Calculated properties

DFT-r2SCAN predicts that a neutral Se vacancy (site 1 of 3) in ZnGaAlSe3Te (space group P1) (35 atoms per supercell) has an average outward relaxation of the first-neighbor shell around the defect of -0.110 Å and a greatest distance moved by any host atom of 0.700 Å.

DFT-r2SCAN predicts that Al5In2GaSb4As4 (space group P1) has a formation energy per atom of -0.19 eV/atom.